Simulation summary

Compound & Space group & Case & Method & Remark & Result \\
\hline
germanium & - & substitutional manganese (Mn_Ge), with the pure elements as reservoirs & r²SCAN with HSE06 band edges & an unsure finite-size correction; not checked against measurements & formation energy with Fermi level in mid gap 0.93 eV; most stable charge with Fermi level in mid gap -1 e \\
2H-tungsten disulphide & - & arsenic at an interstitial site (As_i), with the pure elements as reservoirs & r²SCAN+rVV10 with HSE06 band edges & a lower state may be missing; not checked against measurements & formation energy with Fermi level in mid gap 4.78 eV; most stable charge with Fermi level in mid gap -1 e \\
YAl3N4 & Cm & zinc incorporated on the yttrium sublattice (Zn_Y), an ordered alloy, with the pure elements as reservoirs & HSE06 & a hybrid suits this metal reservoir poorly; not checked against measurements & formation energy with Fermi level in mid gap 2.29 eV; most stable charge with Fermi level in mid gap -1 e; formation energy with Fermi level at valence band top (charge +1) 2.10 eV; formation energy with Fermi level at valence band top (charge 0) 3.01 eV; formation energy with Fermi level at valence band top (charge -1) 4.16 eV \\
zircon-type hafnium orthosilicate & - & ruthenium incorporated on the hafnium sublattice (Ru_Hf), with the pure elements as reservoirs & r²SCAN with HSE06 band edges & not checked against measurements & formation energy with Fermi level in mid gap 10.48 eV; most stable charge with Fermi level in mid gap -1 e \\